ωB97M-V/SMD//B3LYP-D4 run on aqueous cleavage of the Si-O bond of SiF-O at a corner of the cube Si8O12, whose other corners bear H (a cluster model of SiO2) by HF, 3 further explicit waters, etchant at 1 mol/L, associative path (remark: this method missed its lab check) finished: gas-phase electronic part of the Gibbs energy barrier at 25 °C = 31.9 kJ/mol, continuum solvation part of the Gibbs energy barrier at 25 °C = -29.8 kJ/mol, zero-point part of the Gibbs energy barrier at 25 °C = 7.0 kJ/mol, thermal enthalpy part of the Gibbs energy barrier at 25 °C = -0.8 kJ/mol, entropic (-TΔS) part of the Gibbs energy barrier at 25 °C = 56.1 kJ/mol
HSE06 on r²SCAN geometries run on amorphous In-Ga-Zn oxide (In:Ga:Zn = 10:1:1), O atom (bonded to 2 In, 1 Ga and 1 Zn; to 3 In and 1 Ga without the defect; 3.86 Å from the defect) at interstitial H (charge -1; as a hydroxyl; nearest metals Zn at 2.5 Å, In at 2.6 Å, In at 2.8 Å, In at 2.9 Å and In at 3.3 Å) (remark: such values missed their lab check; a learned potential made the glass; it may ionize in a larger cell; metals trap two of the electrons, and in HSE06 such forms are almost never as stable as charge +1) finished: quadrupole coupling C_Q of ¹⁷O = 3.87 MHz
binary-encounter-Bethe (BEB) theory on G0W0 levels//ωB97X-D3(BJ) run on gaseous Ga(OEt)3, name: triethoxogallium (remark: not checked against measurements) finished: electron energy at the peak of the ionization cross section = 81 eV
transition-state theory on rev-vdW-DF2 run on a single Pb adatom on bare RuAl(110) (remark: the same calculation in r2SCAN+rVV10 missed its lab check on barriers) finished: rate per path of hopping in the second easiest direction (25 °C) = 5000 s⁻¹, rate per path of hopping in the second easiest direction (100 °C) = 290000 s⁻¹, rate per path of hopping in the second easiest direction (250 °C) = 3e+07 s⁻¹, rate per path of hopping in the second easiest direction (400 °C) = 4e+08 s⁻¹
PBE0-D3(BJ)//ωB97X-D3(BJ) run on gas-phase dissociative ionization e⁻ + GeMe3(SMe) → GeMe3 + SMe⁺ (rearranged) + 2 e⁻ (remark: not checked against measurements) finished: thermochemical threshold energy at 0 K = 11.33 eV
harmonic transition-state theory on RPBE//rev-vdW-DF2 run on reaction NH3* → NH2* + H* on Mo(110) with 1.1 toluene per nm² preadsorbed, 1.75 nm² cell (remark: any barrier to entering the layer is left out) finished: log10 of the reaction probability per collision from the gas (300 °C, if the layer doesn't block it) = -5.4
DD-PBE0 on HSE06 geometries run on wurtzite zinc oxide (space group P63mc), vacancy-sulfur pair (V(Zn)–S(O)), charge -1, spin 1/2, about Cs symmetry, nucleus: S with 3 Zn at 2.30 to 2.31 Å, part of the defect and with the most spin (remark: this charge is never the stable one) finished: quadrupole coupling eQVzz/h of ³³S = -30.1 MHz, net spin on the atom (in its Voronoi cell) = 0.548 electrons
r²SCAN+rVV10 run on Co on W's site beside O on Se's site in free-standing monolayer 2H-WSe2 (remark: such values missed their lab check) finished: transition level above valence band (-1/-2) = 2.02 eV, transition level below conduction band (-1/-2) = -0.31 eV, transition level relative to the vacuum level (-1/-2) = -3.33 eV
HSE06 run on w-aluminum nitride, zirconium-carbon pair (Zr(Al)–C(N)), charge +1, spin 1/2, about C3v symmetry, nucleus: N with 4 Al at 1.90 to 1.96 Å, 5.08 Å from the atom with the most spin finished: principal ¹⁴N hyperfine value (smallest in size) = 0.37 MHz, principal ¹⁴N hyperfine value (middle in size) = 0.37 MHz, principal ¹⁴N hyperfine value (largest in size) = 2.18 MHz, core-polarization part of the isotropic ¹⁴N hyperfine coupling = -0.55 MHz
HISS run on single Si vacancy in the near-interface region of HfSiO4 on (001)-oriented Si, 4.6 Å into the Si from interface 1, the upper (001) face of Si against HfSiO4, at a site bonded to 4 Si (remark: one site in one model; one charge is only metastable; a nearby site is lower; a lower state of another sort isn't counted; not converged with the cell's size; the same calculation in HSE06 missed its lab check) finished: transition level above valence band of Si (+2/+1) = -0.07 eV
r2SCAN run on Ru (space group P63/mmc), S migration by the interstitial mechanism, at the highest saddle for diffusion within the (001) plane, S next to 7 Ru finished: vibrational energy ħω of S in the fixed host (lower of two modes across the path) = 71 meV, vibrational energy ħω of S in the fixed host (higher of two modes across the path) = 75 meV
RPBE//r²SCAN+rVV10 run on α-cristobalite SiO2(101) slab terminated by 4.9 single Si–OH groups per nm² of surface, etch step (*O)ZrF3 + H2O(g) → *OH + ZrF3(OH)(g) (H2O breaking the last Zr-O back bond; once the site has reacted with 2 HF; Zr in place of the reacting Si atom; the site also has a dative bond to *OH), 1.63 nm² cell (remark: r2SCAN+rVV10 missed its lab check on barriers; in some methods the barrier is that of a needless saddle; the saddle may be that of another motion) finished: transition-state energy (relative to the separated reactants) = 1.21 eV, reverse barrier (from the adsorbed state) = 1.68 eV, overall barrier (largest rise from any state to a later one, desorption included) = 1.41 eV
PBE0-D3(BJ)//ωB97X-D3(BJ) run on the gas-phase dissociative ionization e⁻ + SiH(NMe2) → SiH + NMe2⁺ (rearranged) + 2 e⁻ (remark: not checked against measurements) finished: thermochemical threshold energy at 0 K = 9.82 eV
r2SCAN run on amorphous In-Zn mixed oxide with a molar In-to-Zn ratio of 1:5, In atom (bonded to 6 O; 3.85 Å from the defect) at interstitial H (charge -1; as a hydroxyl; nearest metals Zn at 2.4 Å, Zn at 2.4 Å, Zn at 2.6 Å, Zn at 2.8 Å and In at 2.9 Å) (remark: not checked against measurements; a learned potential made the glass; it may ionize in a larger cell; metals trap two of the electrons, and in HSE06 such forms are almost never as stable as charge +1; without the cell's charged background, about 0.2 eV higher per unit of positive charge; with the core hole its sign may differ) finished: initial-state In 1s binding-energy shift (relative to its element's mean in the defect-free film) = -0.39 eV, initial-state In 1s binding-energy shift (relative to the same atom without the defect) = 0.03 eV
TASK on r²SCAN geometries run on 1.4×10²¹ cm⁻³ Si-doped InAlP2 (P-4m2 host, Al-site dopant fraction 12.5%), ordered alloy, periodic array of neutral dopants, at the undoped r2SCAN lattice, no spin-orbit coupling (remark: the same calculation in HSE06 missed its lab check) finished: optical effective mass (undoped host with as many electrons in rigid bands) = 0.455 m_e, unscreened plasma energy (undoped host with as many electrons in rigid bands) = 2.03 eV
rev-vdW-DF2 run on Zr-substituted W(110) (one host atom replaced in the top layer) finished: height of Zr above the clean surface's top atoms = 0.35 Å, displacement of Zr from the lattice site = 0.35 Å, distance from Zr to the nearest W = 2.84 Å, Bader charge of Zr = 1.05 e, largest displacement of a host atom = 0.08 Å